Ga₄Sb₃P (space group P4̄3m, #215)
functional: PBE
remark: without LO-TO splitting
highest zone-center phonon: 289 cm-1

Sr2NbSnO6 (space group P4/mmm)
functional: MACE-MPA-0 (machine-learned potential)
remark: without LO-TO splitting
highest zone-center phonon: 596 cm-1

PdPtSi₂ (space group P2₁/m, #11)
functional: PET-OMat-S (machine-learned potential)
remark: without LO-TO splitting
highest zone-center phonon: 386 cm-1

VNaO₂ (space group R3̄m, #166), (001) biaxial strain, ε_∥ = +3%, ε_⊥ = 0
functional: PBEsol
remark: not the ground state; without LO-TO splitting
highest zone-center phonon: 496 cm-1

SnZn₂SiO₆ (space group R3, #146)
functional: MACE-MPA-0 (machine-learned potential)
remark: without LO-TO splitting
highest zone-center phonon: 659 cm-1

TiSnPb₂O₆ (space group P4/mmm, #123)
functional: MACE-MPA-0 (machine-learned potential)
remark: without LO-TO splitting
highest zone-center phonon: 725 cm-1

PbCoAg₂ (space group Fm3̄m, #225)
functional: EAM (force field)
remark: not the ground state; without LO-TO splitting
highest zone-center phonon: 135 cm-1

Mg₂BaP₂ (space group P3̄m1, #164), +1.5% (0001) biaxial strain
functional: PBEsol
remark: without LO-TO splitting
highest zone-center phonon: 303 cm-1

K3Au3Sb2 (space group R-3m), -0.75% uniaxial strain along [0001]
functional: PET-OMat-S (machine-learned potential)
remark: without LO-TO splitting
highest zone-center phonon: 182 cm-1

magnesium dichloride (MgCl₂), 2D sheet
functional: AM05
remark: without LO-TO splitting
highest zone-center phonon: 402 cm-1

titanium(IV) sulfide (TiS₂), 2D sheet
functional: r2SCAN
remark: without LO-TO splitting
highest zone-center phonon: 394 cm-1

carbon (C), 2D sheet, uniaxial ΔL/L_0 = +1% along the in-plane direction orthogonal to a shortest lattice vector
functional: GFN1-xTB (tight binding)
remark: without LO-TO splitting
highest zone-center phonon: 1485 cm-1

cesium hexaiodostannate double perovskite, +1% (110) biaxial strain
functional: PBE
remark: without LO-TO splitting
highest zone-center phonon: 150 cm-1

CsCl-type ZnAu, -3.6% (001) biaxial strain
functional: PBEsol
remark: without LO-TO splitting
highest zone-center phonon: 159 cm-1

SnSi5 (space group P-3m1)
functional: PET-OMAD-S (machine-learned potential)
remark: without LO-TO splitting
highest zone-center phonon: 469 cm-1

rock-salt titanium mononitride, shear strain of +3% between the [001] and [110] directions
functional: PBE
remark: without LO-TO splitting
highest zone-center phonon: 511 cm-1